Simulation summary

a collision-limit estimate on ωB97M(2)//PBE0-D3(BJ) gives the gas-phase reaction IrCp(CO)(OH2) → IrCp(OH2) + CO (remark: not checked against measurements) a maximum possible log10 k∞ at 200 °C, k∞ in s⁻¹ of -12.5, a maximum possible log10 k∞ at 300 °C, k∞ in s⁻¹ of -7.0 and a maximum possible log10 k∞ at 400 °C, k∞ in s⁻¹ of -3.2.
a collision-limit estimate on CCSD(T)//PBE0-D3(BJ) predicts that the gas-phase reaction SeH(NEtMe) → SeH + NEtMe (remark: not checked against measurements) has a maximum possible log10 k∞ at 200 °C, k∞ in s⁻¹ of -4.2, a maximum possible log10 k∞ at 300 °C, k∞ in s⁻¹ of -0.4 and a maximum possible log10 k∞ at 400 °C, k∞ in s⁻¹ of 2.3.
a collision-limit estimate on PBE0-D3(BJ) gives the gas-phase reaction LaBr3 → LaBr2 + Br (remark: not checked against measurements) a maximum possible log10 k∞ at 200 °C, k∞ in s⁻¹ of -32.9, a maximum possible log10 k∞ at 300 °C, k∞ in s⁻¹ of -24.2 and a maximum possible log10 k∞ at 400 °C, k∞ in s⁻¹ of -18.1.
a collision-limit estimate on PBE0-D3(BJ) predicts that the gas-phase reaction SiEt(NMe2)3 → Si(NMe2)3 + Et (remark: not checked against measurements) has a maximum possible log10 k∞ at 200 °C, k∞ in s⁻¹ of -17.7, a maximum possible log10 k∞ at 300 °C, k∞ in s⁻¹ of -11.0 and a maximum possible log10 k∞ at 400 °C, k∞ in s⁻¹ of -6.4.